Computed values

rev-vdW-DF2 run on Ni5Ge (Cmmm) finished: magnetization M = 0.11 μ_B/atom